According to r2SCAN, ScHS in I41md has a net spin moment of 0.0 μB per atom.

According to r2SCAN, CdIr2Se4 in C2/m has a volume of 22 Å^3/atom.

According to r2SCAN, Zr3BSe2 in P63/mmc has a calculated density of 6.64 g/cm^3, an energy relative to the most stable decomposition products of -4 meV atom⁻¹, a cohesive energy of 6.07 eV per atom and an electronic density of states at the Fermi level N(E_F) of 0.31 per eV per atom.

According to strained cells' levels (r2SCAN, without spin-orbit coupling), rhombohedral BN (temperature: 300, bands: hse06, carriers: holes, doping: 19) has a hole deformation potential Ξ_h of 2.6 eV.

At the r2SCAN level, Ga2AlP3 in P63mc shows a heat of formation of -0.6 eV per atom.

According to r2SCAN, CuNb3O8 in P-1 (temperature: 300) has a lattice thermal conductivity along the c axis at 300 K (BTE, r2SCAN) of 2.78 W/(m K).

According to HSE06, CsB6As5 in C2/m has a volume of 21 Å^3/atom.

At the r2SCAN level, D022 HfAl3 in I4/mmm shows a volume of 17 Å^3/atom.

At the r2SCAN level, Ba3Hg3Sb4 in I-43d shows a volume of 33 Å^3/atom.

At the r2SCAN+U level, Mn5Ti3Ge2O20 in P2/c (remark: the magnetic order is undecided) shows a largest atomic magnetic moment of 2.58 μB, a saturation magnetization of 0.12 T and a magnetic energy difference ΔE = E_other − E_FM (lowest-energy other order) of -3 meV per magnetic atom.

At the r2SCAN+rVV10 level, a (101) slab of NaAlBiSb3 in Pnma shows a surface formation energy of 0.6 J/m^2.

At the HSE06 level, Ba2MgH2O2 in I4/mmm shows a heat of formation of -1.8 eV per atom.

At the r2SCAN+U level, MgCo2TiO6 in R3 shows a calculated smallest direct gap of 2.31 eV.

According to r2SCAN+rVV10, Ti2Ni2InSb in I-42d has a net spin moment of 0.0 μB per atom.

At the r2SCAN level, Li2AgIn2AlTe6 in I-42d shows a net spin moment of 0.0 μB per atom.

At the r2SCAN+rVV10 level, La2RuCN2 in Immm shows a volume of 16 Å^3/atom.

According to r2SCAN, harmonic, PrNiPbH2 in P63/mmc has a one-dimensional root-mean-square displacement of nickel at 298 K from r2SCAN of 0.088 Å.

According to HSE06, Na2NiC4 in C2/m has a calculated smallest direct gap of 2.45 eV, a calculated density of 2.54 g/cm^3 and an energy relative to the most stable decomposition products of 318 meV atom⁻¹.

According to derived from AMSET without the carriers' screening of phonons (r2SCAN's bands fitted to HSE06's, with spin-orbit coupling), and from the phonons' Boltzmann equation (r2SCAN), ZnInON in Pca21 has a dimensionless figure of merit at 600 K, optimized over hole concentration, with the phonon thermal conductivity scaled from 300 K of 0.040.

At the r2SCAN+U level, Cu2MoO4 in C2/c shows a volume of 12 Å^3/atom.

According to r2SCAN+rVV10, Hg2Cd2GeS6 in Cc has a calculated density of 5.76 g/cm^3, an energy relative to the most stable decomposition products of 7 meV atom⁻¹ and a cohesive energy of 2.91 eV per atom.

At the HSE06 level, ordered Ba0.5Sr0.5F2 in P4/mmm shows a calculated smallest direct gap of 8.75 eV.

At the r2SCAN+rVV10 level, TaAs2 in C2/m shows a bulk modulus B of 148 GPa.

According to HSE06, CaLa(O2)2F in Cmcm has a calculated band gap E_g of 4.9 eV.

According to r2SCAN+rVV10, La2TeBr2 in R-3m has a bulk modulus B of 25 GPa.

At the r2SCAN level, Ca2Mg(CO3)3 in P212121 shows a G of 34 GPa and a Young's modulus of elasticity of 85 GPa.

At the r2SCAN level, the (110) surface of MgGa2SiN4 in Pmn21 shows a VBM depth below vacuum of 5.2 eV.

At the r2SCAN level, Sn2As5 in P-1 shows a calculated band gap E_g of 0.0 eV.

According to r2SCAN, SrCaNi2H6 in P4/mmm has a reflectance contrast between polarisations at 555 nm of 1 points.

According to r2SCAN, TiNbMo2N2 in P4mm (spin-orbit: if heavy) has a phonon-limited electrical resistivity at 300 K in the lowest-resistivity direction of 15.44 micro-ohm cm, a resistivity anisotropy ρ_max/ρ_min of 2.38, a Ziman resistivity ρ_e-ph at T = 77 K (r²SCAN plus SOC correction, if any) of 1.96 micro-ohm cm, a relative increase in electron-phonon resistivity with temperature at 300 K in r²SCAN (spin-orbit correction included, if any) of 0.403 % per K, a τ_Drude (300 K, r2SCAN, SOC-corrected where applicable) of 10.3 fs and an unscreened plasma frequency (r2SCAN, spin-orbit corrected where applicable) of 4.98 eV.

According to r2SCAN, Na3BaCa3 in P-6m2 has a transport spin polarisation P_t (negative for minority spin) of 0.00 %, a lowest Drude plasma frequency in any crystal direction of 2.12 eV, an ω_p (maximum over directions) of 2.74 eV, a ρλ product of 30.5 10⁻¹⁶ Ω m², a ρλ along the best axis of 26.9 10⁻¹⁶ Ω m² and a highest ρλ among the transport axes of 41.5 10⁻¹⁶ Ω m².

At the r2SCAN level, Nd2Cd5S8 in P2/m shows a volume of 26 Å^3/atom.